Crystal; Space group; Case; experimental value; Functional; Remark; Result
Sb2B3N3TeBr; P321, #150; -; -; HSE06; -; calculated bandgap energy 1.0 eV
Bi2Mg10Te7; C2, #5; -; -; r2SCAN+rVV10; -; calculated bandgap energy 2.1 eV
Co8Ni3Pt5; P4/mmm, #123; -; -; r²SCAN; -; "largest site-resolved magnetic moment 2.13 Bohr magnetons; magnetization 1.19 T; magnitude of the spin polarization at the Fermi level 56 %; magnetic energy difference ΔE = E_other − E_FM (lowest-energy other order) 16 meV per magnetic atom"
Fe2O3; Pmma, #51; -; Fe2O3 (maghemite (γ)): saturation moment per atom 0.486 μB (0 K); r2SCAN+U; -; net spin moment 0.0 Bohr magnetons per atom
AuRhGe2S6; R-3m, #166; -; -; r2SCAN+rVV10; the magnetic order is undecided; "largest site-resolved magnetic moment 0.32 Bohr magnetons; magnetization 0.05 T; magnitude of the spin polarization at the Fermi level 40 %; magnetic energy difference ΔE = E_other − E_FM (lowest-energy other order) 0.0 meV per magnetic atom"
GdScUO6; Pmmn; -; -; HSE06; -; calculated bandgap energy 3.0 eV
FeAlGe2; P4/nmm, #129; -; -; r²SCAN; -; net spin moment 0.0 Bohr magnetons per atom
Sc2TiAl; P4/mmm, #123; -; -; r²SCAN; -; "density 3.38 g/cc; formation energy ΔE_cp relative to the most competing phases 59 meV/atom; energy of cohesion 4.32 eV per atom; N(E_F) 0.61 per eV per atom"
Bi2Co2O5; I4/mmm, #139; -; -; r2SCAN+U+rVV10; -; volume 14 A^3/atom
BaMo2O7; P-1, #2; -; -; r²SCAN; -; net spin moment 0.0 Bohr magnetons per atom
Ba2SrCu3O7; Pmmm; (103) surface; -; r²SCAN; -; work function 5.1 eV
Bi2Po2Te; R3m; -; -; r2SCAN+rVV10; -; net spin moment 0.0 Bohr magnetons per atom